In4S9Sb2 (P-3c1) was studied in DFT-r2SCAN, where its maximum phonon wavenumber equals 318 cm^-1, its first moment of the normalized phonon density of states equals 167 cm^-1, its equivalent Debye temperature for the first phonon frequency moment equals 321 K, its widest phononic band gap equals 0 cm^-1, its zero-point energy equals 31.1 meV/atom and its isochoric specific heat capacity (298 K) equals 0.353 J g⁻¹ K⁻¹.
CuF4Zn (C2/c) was studied in DFT-r2SCAN, where its maximum phonon wavenumber equals 571 cm^-1, its ωLO,max at Γ equals 568 cm^-1, its first moment of the normalized phonon density of states equals 266 cm^-1, its equivalent Debye temperature for the first phonon frequency moment equals 511 K, its widest phononic band gap equals 0 cm^-1 and its zero-point energy equals 49.5 meV/atom.
BeCrNd3S7 (P6_3) was studied in DFT-r2SCAN, where its maximum phonon wavenumber equals 548 cm^-1, its ωLO,max at Γ equals 539 cm^-1, its first moment of the normalized phonon density of states equals 225 cm^-1, its equivalent Debye temperature for the first phonon frequency moment equals 431 K, its widest phononic band gap equals 139 cm^-1 and its zero-point energy equals 41.8 meV/atom.
Ba2ScGaO5 (Imma) was studied in DFT-r2SCAN, where its maximum phonon wavenumber equals 817 cm^-1, its ωLO,max at Γ equals 817 cm^-1, its first moment of the normalized phonon density of states equals 288 cm^-1, its equivalent Debye temperature for the first phonon frequency moment equals 553 K, its widest phononic band gap equals 15 cm^-1 and its zero-point energy equals 53.6 meV/atom.
Mg2SnO4 (P4122) was studied in DFT-r2SCAN, where its maximum phonon wavenumber equals 718 cm^-1, its ωLO,max at Γ equals 718 cm^-1, its first moment of the normalized phonon density of states equals 390 cm^-1, its equivalent Debye temperature for the first phonon frequency moment equals 748 K, its widest phononic band gap equals 0 cm^-1 and its zero-point energy equals 72.5 meV/atom.
LaO9Sb3 (Cmcm) was studied in DFT-r2SCAN, where its maximum phonon wavenumber equals 864 cm^-1, its first moment of the normalized phonon density of states equals 385 cm^-1, its equivalent Debye temperature for the first phonon frequency moment equals 739 K, its widest phononic band gap equals 35 cm^-1, its zero-point energy equals 71.7 meV/atom and its isochoric specific heat capacity (298 K) equals 0.368 J g⁻¹ K⁻¹.
Ba2CuO8P2 (C2/m) was studied in DFT-r2SCAN, where its maximum phonon wavenumber equals 1155 cm^-1, its ωLO,max at Γ equals 1149 cm^-1, its first moment of the normalized phonon density of states equals 430 cm^-1, its equivalent Debye temperature for the first phonon frequency moment equals 825 K, its widest phononic band gap equals 288 cm^-1 and its zero-point energy equals 80.0 meV/atom.
Within r2SCAN+U, SrCo3(CO3)4 (R3) is found to have a maximum phonon wavenumber of 1597 cm^-1, an ωLO,max at Γ of 1594 cm^-1, a first moment of the normalized phonon density of states of 549 cm^-1, an equivalent Debye temperature for the first phonon frequency moment of 1053 K, a widest phononic band gap of 295 cm^-1 and a zero-point energy of 102.1 meV/atom.
Within r2SCAN+U, MnAl2O4 (Imma) is found to have a maximum phonon wavenumber of 838 cm^-1, an ωLO,max at Γ of 838 cm^-1, a first moment of the normalized phonon density of states of 426 cm^-1, an equivalent Debye temperature for the first phonon frequency moment of 817 K, a widest phononic band gap of 0 cm^-1 and a zero-point energy of 79.2 meV/atom.
Within r2SCAN+U, ilmenite-type MnO3V (P-1) is found to have a maximum phonon wavenumber of 759 cm^-1, an ωLO,max at Γ of 759 cm^-1, a first moment of the normalized phonon density of states of 359 cm^-1, an equivalent Debye temperature for the first phonon frequency moment of 689 K, a widest phononic band gap of 0 cm^-1 and a zero-point energy of 66.8 meV/atom.
Gd3O6Sc (Cmc2_1) was studied in DFT-r2SCAN, where its maximum phonon wavenumber equals 685 cm^-1, its ωLO,max at Γ equals 671 cm^-1, its first moment of the normalized phonon density of states equals 306 cm^-1, its equivalent Debye temperature for the first phonon frequency moment equals 587 K, its widest phononic band gap equals 0 cm^-1 and its zero-point energy equals 56.9 meV/atom.
Pb2Ti3O8 (C2/m) was studied in r2SCAN+rVV10, where its maximum phonon wavenumber equals 713 cm^-1, its ωLO,max at Γ equals 713 cm^-1, its first moment of the normalized phonon density of states equals 332 cm^-1, its equivalent Debye temperature for the first phonon frequency moment equals 637 K, its widest phononic band gap equals 0 cm^-1 and its zero-point energy equals 61.7 meV/atom.
Within r2SCAN+U, Mg2Mo3O8 (P63mc) is found to have a maximum phonon wavenumber of 855 cm^-1, an ωLO,max at Γ of 855 cm^-1, a first moment of the normalized phonon density of states of 417 cm^-1, an equivalent Debye temperature for the first phonon frequency moment of 799 K, a widest phononic band gap of 59 cm^-1 and a zero-point energy of 77.5 meV/atom.
Within r2SCAN+rVV10, BiS6Sb3 (P2_1/m) is found to have a maximum phonon wavenumber of 352 cm^-1.
Within DFT-r2SCAN, La2O2(SeO4) (C2/c) is found to have a maximum phonon wavenumber of 916 cm^-1, an ωLO,max at Γ of 915 cm^-1, a first moment of the normalized phonon density of states of 343 cm^-1, an equivalent Debye temperature for the first phonon frequency moment of 657 K, a widest phononic band gap of 316 cm^-1 and a zero-point energy of 63.7 meV/atom.
Within DFT-r2SCAN, K2CuF4 (potassium tetrafluorocuprate(II)) (Cmce) is found to have a maximum phonon wavenumber of 522 cm^-1, an ωLO,max at Γ of 522 cm^-1, a first moment of the normalized phonon density of states of 207 cm^-1, an equivalent Debye temperature for the first phonon frequency moment of 396 K, a widest phononic band gap of 56 cm^-1 and a zero-point energy of 38.4 meV/atom. Measurements on K2CuF4 (tetragonal) find a Debye temperature of 328.3 K (298 K, from elastic constants, Hill average of measured single-crystal constants, Brillouin scattering).
Within DFT-r2SCAN, CaO3Tc (Pnma) is found to have a maximum phonon wavenumber of 750 cm^-1, a first moment of the normalized phonon density of states of 346 cm^-1, an equivalent Debye temperature for the first phonon frequency moment of 663 K, a widest phononic band gap of 54 cm^-1, a zero-point energy of 64.3 meV/atom and an isochoric specific heat capacity (298 K) of 0.524 J g⁻¹ K⁻¹.
ordered ZnSiAs0.5P1.5 (C2) was studied in DFT-r2SCAN, where its maximum phonon wavenumber equals 505 cm^-1, its ωLO,max at Γ equals 505 cm^-1, its first moment of the normalized phonon density of states equals 270 cm^-1, its equivalent Debye temperature for the first phonon frequency moment equals 517 K, its widest phononic band gap equals 58 cm^-1 and its zero-point energy equals 50.1 meV/atom.
Sc2VO5 (P1) was studied in r2SCAN+U, where its maximum phonon wavenumber equals 865 cm^-1, its first moment of the normalized phonon density of states equals 385 cm^-1, its equivalent Debye temperature for the first phonon frequency moment equals 738 K, its widest phononic band gap equals 15 cm^-1, its zero-point energy equals 71.6 meV/atom and its isochoric specific heat capacity (298 K) equals 0.672 J g⁻¹ K⁻¹.
suzukiite (BaO7Si2V) was studied in r2SCAN+U, where its maximum phonon wavenumber equals 1281 cm^-1, its ωLO,max at Γ equals 1279 cm^-1, its first moment of the normalized phonon density of states equals 462 cm^-1, its equivalent Debye temperature for the first phonon frequency moment equals 886 K, its widest phononic band gap equals 118 cm^-1 and its zero-point energy equals 85.9 meV/atom.
Within r2SCAN+U, CrF6In2 (P-1) is found to have a maximum phonon wavenumber of 588 cm^-1, an ωLO,max at Γ of 588 cm^-1, a first moment of the normalized phonon density of states of 239 cm^-1, an equivalent Debye temperature for the first phonon frequency moment of 459 K, a widest phononic band gap of 30 cm^-1 and a zero-point energy of 44.5 meV/atom.
Within r2SCAN+rVV10, AlInSe3 (Cmc2_1) is found to have a maximum phonon wavenumber of 420 cm^-1, an ωLO,max at Γ of 420 cm^-1, a first moment of the normalized phonon density of states of 169 cm^-1, an equivalent Debye temperature for the first phonon frequency moment of 324 K, a widest phononic band gap of 84 cm^-1 and a zero-point energy of 31.4 meV/atom.
Ba2TiO4 (barium orthotitanate) (P2_1/c) was studied in DFT-r2SCAN, where its maximum phonon wavenumber equals 823 cm^-1, its ωLO,max at Γ equals 823 cm^-1, its first moment of the normalized phonon density of states equals 286 cm^-1, its equivalent Debye temperature for the first phonon frequency moment equals 549 K, its widest phononic band gap equals 280 cm^-1 and its zero-point energy equals 53.2 meV/atom.
Within r2SCAN+U, BiCrSnO6 (P42nm) (remark: may be too low, without LO-TO splitting) is found to have a maximum phonon wavenumber of 733 cm^-1.